DFT results

formula & space group & method & remark & electron effective mass m* [m_0] \\
\hline
Cd1 Pb2 S1 Se2 & Imm2, No. 44 & vdW-DF3-opt2 & doubtful & 0.17 \\